First-principles data

At the BLYP level, the (10$\bar{1}$1) facet of Mg$_2$Pd$_2$Sc (P$\bar{3}$m1) (12.7 Å thick film) (remark: doubtful: it includes the strain energy of another functional's geometry) shows a surface energy of 0.68 J/m².